First-principles data

Compound  System  Method  Remark  Quadrupole interaction constant C_Q of the ⁷¹Ga nucleus [MHz]
amorphous InGaZnO4 (cooled at 3 K/ps)  Ga atom (bonded to 4 O; 3.99 Å from the defect) at interstitial H (charge +1; as a hydroxyl; nearest metals Zn at 2.3 Å, Ga at 2.4 Å, In at 2.5 Å, In at 2.8 Å and Zn at 3.0 Å)  HSE06 on r²SCAN geometries  such values missed their lab check; a learned potential made the glass; includes a lasting rearrangement of the glass  24.8